DFT results

Task: estimate the PBEsol result for Ag substituting for Mg (site 1 of 2) in beta-MgMoO4 (C2/m) (1 in 4).
Answer: substitution energy 6.56 eV

Task: estimate the r²SCAN result for TcCoSr2O6 (I4/m) (remark: not the ground state).
Answer: volume 12.0 Å³ per atom